Calculated properties

Q: What does HSE06 ΔSCF on r2SCAN+rVV10 geometries give for a C atom (in a molecule with no bond to the surface; bonded to 3 H and C; one of 4 alike) of intact adsorbed SiH3(NiPr2) on amorphous InGaZnO4 with 6.9 OH groups/nm² (θ = 0.86 nm⁻²) (remark: its lab check passed, but had no case like this; one small patch, and a learned potential made the glass; the surface is metastable, as it has a lower form)?
A: The core-level C 1s binding energy (from the vacuum level of the adsorbate-free surface, calibrated to one measured line) is 289.73 eV.

Task: estimate the HISS result for the Nb–H complex (Nb_Hf–H_i) in monoclinic HfO2 (P2_1/c) (total spin moment of 0 μB in the 0 charge state and 1 μB in the -1 charge state) (remark: the host also self-traps holes; such values missed their lab check).
Answer: emission width at 0 K (hole capture at charge -1) 0.55 eV

Task: estimate the PBE0-D3(BJ)/SMD//B3LYP-D4 with no outer waters result for the aqueous conversion of [TeO2(C6H4O2)(OH)2]²⁻ (octahedral, singlet, ligand bound by 2 phenolic O) to [TeO2(C6H5O2)(OH)3]²⁻ (octahedral, singlet, ligand bound by 1 phenolic O, protonated at phenolic O) (balanced by liquid water; ligand, in any protonation state: catecholate) (remark: not checked against measurements).
Answer: standard Gibbs energy change at 25 °C 28.6 kJ/mol

Q: What does r2SCAN give for the recoil ejection of MgF from the surface of clean MgO(100) after replacing O with 2 F at 2.8 nm⁻² (kick along the outward normal to the group MgF as a whole with ligands that it shared with its neighbours, which has 3 Mg-F and 1 F-Mg bonds to the surface and whose Mg is outermost, 1.41 nm² cell at 0 K) (remark: not checked against measurements)?
A: The frozen-atom removal energy (to take neutral MgF far away with every atom frozen) is 10.97 eV.